Calculated properties

GGA-PBEsol gives MgCdZnO<sub>3</sub> (magnesium cadmium zinc oxide) in #156 (pressure: 5 GPa) (remark: without LO-TO splitting) a highest phonon wavenumber at q = 0 (without LO–TO splitting) of 628 cm⁻¹.
PET-OMAD-S (machine-learned potential) predicts that CsCdP (cesium cadmium phosphide) in #194 (remark: without LO-TO splitting) has a highest phonon wavenumber at q = 0 (without LO–TO splitting) of 265 cm⁻¹.
HSE gives Zr4Fe2Ni2Bi3Sb in C2 (remark: without LO-TO splitting) a highest phonon wavenumber at q = 0 (without LO–TO splitting) of 260 cm⁻¹.
GGA-PBEsol gives CHf<sub>3</sub>O<sub>2</sub> in #71 (remark: without LO-TO splitting) a highest phonon wavenumber at q = 0 (without LO–TO splitting) of 701 cm⁻¹.
GGA-PBEsol gives AlIn<sub>3</sub>N<sub>3</sub>Sb in #25 (remark: without LO-TO splitting) a highest phonon wavenumber at q = 0 (without LO–TO splitting) of 562 cm⁻¹.
GGA-PBEsol predicts that Mg<sub>2</sub>Cd<sub>3</sub>S<sub>5</sub> (magnesium cadmium sulfide) in #166 (-1% (10-10) biaxial strain) (remark: without LO-TO splitting) has a highest phonon wavenumber at q = 0 (without LO–TO splitting) of 360 cm⁻¹.
GGA-PBEsol gives Bi<sub>2</sub>GeIn<sub>2</sub> in #12 (remark: without LO-TO splitting) a highest phonon wavenumber at q = 0 (without LO–TO splitting) of 122 cm⁻¹.
SOGGA gives ZrNi<sub>2</sub>Cu<sub>3</sub> intermetallic in #191 (remark: without LO-TO splitting) a highest phonon wavenumber at q = 0 (without LO–TO splitting) of 374 cm⁻¹.
PET-OMat-S (machine-learned potential) predicts that LaRh<sub>3</sub>Al<sub>2</sub> intermetallic in #191 (remark: without LO-TO splitting) has a highest phonon wavenumber at q = 0 (without LO–TO splitting) of 378 cm⁻¹.
r²SCAN gives MgPbBeSnTe4 in P2/m (remark: without LO-TO splitting) a highest phonon wavenumber at q = 0 (without LO–TO splitting) of 212 cm⁻¹.
MACE-MPA-0 (machine-learned potential) gives TiAuGa<sub>2</sub> intermetallic in #123 (remark: without LO-TO splitting) a highest phonon wavenumber at q = 0 (without LO–TO splitting) of 192 cm⁻¹.
GFN1-xTB (tight binding) predicts that GaAl5SbAs5 in P3m1 (-3% biaxial strain in the (0001) plane) (remark: without LO-TO splitting) has a highest phonon wavenumber at q = 0 (without LO–TO splitting) of 423 cm⁻¹.